{"formula": "1,5-cyclooctadiene ligand loss from Pt(CH3)(cod)* on Pt(111), leaving Pt(CH3)* and cod* on the surface", "case": "cod: 1,5-cyclooctadiene", "xc": "r²SCAN+rVV10//rev-vdW-DF2", "remark": "this method puts whole depositions too far uphill", "energy of reaction with all species adsorbed separately [eV]": -0.10}
{"formula": "HCOOH* → COOH* + H* on Ru(10-15) precovered with 8.9 O/nm²", "case": "lateral cell area: 1.35 nm²", "xc": "r²SCAN+rVV10//rev-vdW-DF2", "remark": "not checked against measurements; the search may have missed a lower arrangement of the layer", "energy of reaction with all species adsorbed separately [eV]": 0.26}
{"formula": "dissociation of adsorbed cyclo[CH(O)CHCHCH2CHCH] into cyclo[CH(O)CHCHCHCHCH]* and H* on Ir(100)", "xc": "rev-vdW-DF2", "remark": "not checked against measurements", "energy of reaction with all species adsorbed separately [eV]": -0.34}
{"formula": "I elimination, SiIOCH(CH2N(CH3)2)(CH3)* → SiOCH(CH2N(CH3)2)(CH3)* + I*, on Ni/Si-terminated NiSi(010) (b < a < c axis convention)", "xc": "r²SCAN+rVV10//rev-vdW-DF2", "remark": "not checked against measurements", "energy of reaction with all species adsorbed separately [eV]": -0.15}